Computed values

When a surface Pd atom (bonded to H and 9 Pd, and to Si of the adsorbate; 0.1 Å above the adsorbate-free surface's top heavy atom; one of 4 alike) beside reacted Si2H6 (split into 2 × SiH (on Pd) and 4 × H (on Pd)) on pristine palladium (111) substrate (adsorbate coverage of 0.95 per nm²) is calculated with PBEsol ΔSCF on r²SCAN+rVV10 geometries (remark: its lab check passed, but had no case like this; other products may be lower), the Pd 3d5/2 binding energy (referenced to the Fermi level, calibrated to one measured line) is 335.97 eV and the E_B(Pd 3d5/2) − E_B(substrate Pd 3d5/2) is 0.89 eV.
When the reaction CCHCHCHC* → CCHCCHC* + H* on Si-terminated TiSi(210) (axes b < c < a) is calculated with rev-vdW-DF2 (remark: not checked against measurements), the reaction energy at infinite separation of the adsorbed species is 0.33 eV.
When interstitial Cu in Bi3SbTe6 (R-3m) (an ordered alloy) is calculated with HSE06 (remark: a lower state may be missing; this method missed its lab check), the highest stable charge state is 1 e and the lower end of the stable charge-state range is 0.00 e.
When an ordered monolayer of the thiol C10H5F17S (R-SH → RS* + ½ H2, R = 1H,1H,2H,2H-perfluorodecyl) on pristine (111) facet of Ni (2.75 molecules/nm², 1 per cell) is calculated with rev-vdW-DF2 (remark: not checked against measurements; uncertain by about 0.2 μB), the m_spin(coated FM slab) − m_spin(uncoated FM slab) is -0.5 μB per molecule.
We ran HSE06 ΔSCF on r²SCAN+rVV10 geometries on an F atom (bonded to Si of the surface; one of 3 alike) of reacted ClF3 (split into Cl (on Si) and 3 × F (on Si)) on Si(100)-(2×1):H with H–Si–Si–H dimers (adsorbate coverage of 0.85 per nm²) (remark: not checked against measurements; other products may be lower) and found that its F 1s BE shift from the 3-atom average of F bonded to Cl in gas-phase ClF3 is -2.52 eV.
When a pair made of silicon-site phosphorus and a germanium monovacancy in zinc blende Si0.5Ge0.5 (#216) (atomically ordered alloy, net magnetization 1 μB/cell (q = 0), 0 μB/cell (q = -1)) is calculated with HISS (remark: the same atoms are lower as another defect; such barriers missed their lab check, and real ones can be far lower), the classical electron capture barrier at charge 0 from the configuration coordinate diagram is 0.94 eV and the nonradiative electron capture barrier in the Marcus approximation, charge state 0 before capture is 0.03 eV.
We ran HSE06 on r²SCAN geometries on an O atom (bonded to 3 In at 2.07 to 2.29 Å) in amorphous indium gallium oxide with an atomic In:Ga ratio of 1:1 (melt-quench model no. 5, without defects) (remark: such values missed their lab check; a learned potential made the glass) and found that its ¹⁷O C_Q is 4.02 MHz.
When O vacancy in the vicinity of the a-SiO2/a-La2O3 interface (3.3 Å from interface 2 in a-SiO2, coordinated by 2 Si) is calculated with HISS (remark: one site in one model; a metastable level in HSE06; the same calculation in HSE06 missed its lab check), the trap energy E_T − E_V for the +1/0 transition, with respect to the a-La2O3 valence band is 1.08 eV.
When N2H4* → NH2NH* + H* on acac-precovered Mo(110) (2.3 acac/nm²) (1.75 nm² cell, acac: acetylacetonate) is calculated with harmonic transition-state theory on rev-vdW-DF2 (remark: this method missed its lab check on clean surfaces' barriers; the layer has a lower arrangement that the search missed), the log10(k_1/s⁻¹), forward step, T = 200 °C is 4.8, the log10(k_1/s⁻¹), forward step, T = 300 °C is 6.3, the log10(k_1/s⁻¹), forward step, T = 400 °C is 7.4 and the common logarithm of the rate constant of the back reaction in s⁻¹ per site, at 300 °C and unit coverages is -2.0.
When Al diffusion along the (10-11)[1-210] symmetric tilt grain boundary in hcp Ru is calculated with r2SCAN (remark: this method missed its lab check), the activation energy for migration of the Al–vacancy pair on Ru sites along [1-210] is 1.90 eV and the activation energy for migration of the Al–vacancy pair on Ru sites along [10-1-2] is 2.53 eV.
We ran ωB97M-V//ωB97X-D3(BJ) on gaseous Pt(MeCp)HMe (name: hydrido(methyl)(methylcyclopentadienyl)platinum) (remark: not checked against measurements) and found that its first adiabatic ionization energy is 6.90 eV.
When Cl migration by the interstitial mechanism in NbAl3 (I4/mmm) (at the highest saddle for diffusion within the (001) plane, Cl next to 3 Al and 1 Nb) is calculated with r2SCAN, the net Bader charge of chlorine is -1.40 e and the Cl Bader volume is 17.4 Å3.
When B_i at the 90° C-core Shockley partial in the basal plane of SiC (#186) (4H polytype, Burgers vector 1/3⟨1-100⟩, line along ⟨11-20⟩, glide plane (0001), core structure: glide set, with the single-period reconstruction, one defect per 12.3 Å of line) is calculated with r2SCAN (remark: this method missed its lab check in Si; the clean core has a lower form, which was corrected for), the defect–dislocation binding energy at E_F = E_V + 0.51 eV, positive for attraction is 4.18 eV and the defect–dislocation binding energy at E_F = E_V + 2.07 eV, positive for attraction is 6.83 eV.
We ran CCSD(T)//ωB97X-D3(BJ) on the gas-phase dissociation SnH(OMe)3 → SnH(OMe)2 + OCH3 (remark: not checked against measurements) and found that its bond strength (BDE, 0 K) is 3.42 eV.
We ran r²SCAN+rVV10 on ZrCp(NMe2)3 adsorbed on α-cristobalite SiO2(101) with 4.9 F per nm² (coverage 0.61 per nm², reacted: split into ZrC9H17N2F (with F from the surface, unbound) and C2H6N (on Si), 1 Zr-N bond opened) (remark: not checked against measurements; other products may be lower) and found that its energy change on reactive adsorption of the gas-phase molecule (negative if exothermic) is -1.40 eV.
We ran HSE06 on barium-site tantalum in rhombohedral TiBaO3 (chemical potentials referenced to the elemental phases) (remark: a hybrid suits this metal reservoir poorly; not checked against measurements) and found that its formation energy with the Fermi level at midgap is 0.68 eV, its q minimizing the formation energy E_f(q) at E_F = E_g/2 above the VBM is 3 e, its charge-state +3 formation energy (E_F at the VB maximum) is -5.55 eV and its charge-state +2 formation energy (E_F at the VB maximum) is -2.28 eV.